DFT results

crystal & case & functional & remark & surface-modification-induced change in vacuum level relative to the electrostatic potential at the slab center [eV] \\
\hline
initially clean m-HfO$_{2}$(-111) with substitutional S_O at an areal density of 1.5 nm⁻² & lateral cell area of 1.31 nm² & r²SCAN+rVV10 & - & 0.48 \\
fluorinated α-Al2O3(0001), with 15.3 bridging F per nm², after adsorbing 0.7 HF per nm² & 1.37 nm² cell & HSE06//r²SCAN+rVV10 & - & 0.45 \\
initially clean anatase TiO$_{2}$(101) after adsorption of 2.6 HBr/nm² & lateral cell area of 1.16 nm² & rev-vdW-DF2//r²SCAN+rVV10 & - & 0.53 \\
initially bare Si(100), with buckled dimers (p(2×2)), after adsorbing 3.4 H per nm² & 1.18 nm² cell & rev-vdW-DF2//r²SCAN+rVV10 & r2SCAN+rVV10 missed its lab check on level shifts & -0.16 \\
reconstructed clean β-Ga$_{2}$O$_{3}$(010) surface after adsorption of 0.7 HCl molecules per nm² & lateral cell area of 1.37 nm² & rev-vdW-DF2//r²SCAN+rVV10 & a rebuilt layer, which a real surface needn't reach & -0.20 \\
clean AlN(10-10) surface after uptake of 19.4 F atoms/nm² & lateral cell area of 0.93 nm² & r²SCAN+rVV10 & a rebuilt layer, which a real surface needn't reach & 2.28 \\
β-Si$_{3}$N$_{4}$(0001) with surface densities of 6.0 nm⁻² NH$_{2}$ and 6.0 nm⁻² NH, following replacement of 2.0 nm⁻² NH$_{2}$ with Br & lateral cell area of 1.50 nm² & rev-vdW-DF2//r²SCAN+rVV10 & - & 0.91 \\
initially bare wurtzite ZnO(10-10) after substituting 2 Br for each of 0.7 O per nm² & lateral cell area of 1.34 nm² & rev-vdW-DF2//r²SCAN+rVV10 & - & 0.22 \\